- MgAg$_2$Zn$_6$ in C2/m, no. 12: PBEsol volume 15.3 Å³ per atom
- HfNb$_6$P$_4$ in P-6m2, no. 187: MACE-MPA-0 (machine-learned potential) lowest optical phonon at the zone centre (negative if imaginary) 65.88 cm⁻¹